PBEsol gives Cs4CuKO2S (P4/mmm) (remark: doubtful) a direction-averaged optical dielectric constant of 3.578 and a mean long-wavelength refractive index of 1.892.
PBEsol predicts that Ba2Cu (P-3m1) has a resistivity ρ at 300 K of 43.5 μΩ·cm.